{"formula": "LaAgSeSO8", "sg": "P3m1", "xc": "SevenNet-0 (machine-learned potential)", "highest Gamma-point phonon wavenumber of the calculated cell [1/cm]": 1057}
{"formula": "LaCo2BP", "sg": "I4mm", "case": "neutral P vacancy, 25-atom cell", "xc": "HSE", "electronic density of states near the Fermi level (within about 0.4 eV) [states/eV per atom]": 0.372}
{"formula": "orthorhombic Ag₂₁Al₂Sn", "sg": "Immm, #71", "xc": "SOGGA", "remark": "doubtful: it includes the strain energy of another functional's geometry", "heat of formation [eV per atom]": 0.0}
{"formula": "orthorhombic TaMoCo₅Al", "sg": "Amm2, #38", "case": "neutral aluminum on the cobalt site (site 3 of 3), vs. pure elements, 32 atoms/cell", "xc": "r²SCAN", "energy of formation [eV]": -0.1}